Q: What does PBEsol ΔSCF on r2SCAN geometries give for an O atom (bonded to 1 Ti at 1.96 Å and 2 Hf at 2.14 to 2.17 Å; 2.8 Å from the defect's centre; 1.9 Å into the monoclinic HfO2(010) from the electrode's outer plane) at an N vacancy (in the electrode's outer plane) in a stack of monoclinic HfO2(010) between TiN(001) electrodes with 7.5 more O per nm² (remark: atoms' shifts narrowly missed their lab check; one small model of the interface; includes a wider rearrangement of the stack; atoms move off their sites; the oxide's binding energies are probably too high)?
A: The XPS binding energy of O 1s with respect to the Fermi level, calibrated to a single experimental line is 530.64 eV.

Task: estimate the PBEsol ΔSCF on r2SCAN+rVV10 geometries result for a surface O atom (bonded to 3 Hf, and to Hf of the adsorbate; 1.0 Å below the adsorbate-free surface's top heavy atom) beside the adsorbed product of the step O-H* + HfI4 → O-HfI3* + HI on hydroxylated monoclinic HfO₂ (1̄11) facet with 2.3 terminal OH and 2.3 μ-OH groups per nm² (coverage 0.76 per nm²) (remark: its lab check passed, but had no case like this; the product may have lower forms).
Answer: O 1s binding energy (referenced to the vacuum level of the adsorbate-free surface, calibrated to one measured line) 535.47 eV and O 1s relative binding energy (substrate line set to zero) 0.13 eV

Task: estimate the PBEsol ΔSCF on r2SCAN+rVV10 geometries result for an O atom (bonded to H and C, and to Co of the surface) of intact adsorbed iPrOH on adsorbate-free Co (0001) facet (coverage 1.19 per nm²) (remark: the hole is probably overscreened in this small cell).
Answer: Fermi-referenced O 1s XPS binding energy calibrated to a single measured peak 532.74 eV

Task: estimate the PBEsol ΔSCF on r2SCAN+rVV10 geometries result for an O atom (bonded to B and C; one of 3 alike) of gaseous triisopropoxyborane (B(OiPr)3) (isolated molecule).
Answer: O 1s CEBE (vs. vacuum, calibrated to one measured line) 537.75 eV and O 1s BE shift from O with 2 bonded H neighbors in H₂O vapor -2.15 eV